Simulation summary

Compound & Symmetry & System & Theory & Remark & Result \\
\hline
MnTl$_2$Cl$_4$ & I4/mmm, tetragonal & - & r²SCAN+rVV10 & - & volume 27.4 Å^3/atom \\
ScBiS$_2$ & C2/c, monoclinic & - & r²SCAN+rVV10 & - & volume 24.4 Å^3/atom \\
Ta$_2$InSe$_4$ & Imm2, orthorhombic & (010) surface plane & r²SCAN+rVV10 & - & E$_{vac}$ − E$_F$ 4.12 eV \\
NdLiGeO$_4$ & Pbcn, orthorhombic & - & hybrid DFT (HSE06) & 4f levels left out & calculated minimum direct band gap 6.15 eV; calculated E$_g$^SOC 6.14 eV \\
RuZnO$_4$ & Cmmm, orthorhombic & (010) surface plane & DFT (r2SCAN) & - & E$_{vac}$ − E$_F$ 6.74 eV \\
Pt$_3$Fe$_2$ & Fdd2, orthorhombic & (131) surface plane & DFT (r2SCAN) & - & surface energy γ 1.79 J/m2 \\
BiGeTe$_3$ & R-3, rhombohedral & - & r²SCAN+D4 & - & crystal density 6.42 g/cm^3 \\
La3Au4Al4 & Immm & - & DFT (r2SCAN) & - & bulk modulus B$_0$ 88 GPa \\
ZrCuLiTe$_3$ & Pnma, orthorhombic & - & DFT (r2SCAN) & - & crystal density 5.60 g/cm^3; energy relative to competing phases 41 meV/atom; cohesive energy 3.82 eV atom⁻¹ \\
SnAl$_2$O$_5$ & Cmcm, orthorhombic & - & PBE0 & - & volume 10.9 Å^3/atom \\
Nb$_4$CoSr$_{23}$O$_{32}$ & Cm, monoclinic & - & DFT (r2SCAN) & - & calculated energy band gap 0.24 eV \\
TmFe3Si2(20-21) & #191 & - & DFT (r2SCAN) & - & surface energy γ 2.04 J/m2 \\
Cu$_2$AgSbSe$_4$ & I-42m, tetragonal & - & r²SCAN+rVV10 & - & volume 23.8 Å^3/atom \\
Sn$_3$K$_4$Se$_8$ & Ccce, orthorhombic & - & hybrid DFT (HSE06) & - & calculated energy band gap 2.41 eV \\
orthorhombic HgO & - & - & DFT (r2SCAN) & - & calculated minimum direct band gap 1.96 eV \\
Al$_5$Ni$_3$Zr$_2$ & Cmc2$_1$, orthorhombic & - & DFT (r2SCAN) & - & volume 15.1 Å^3/atom \\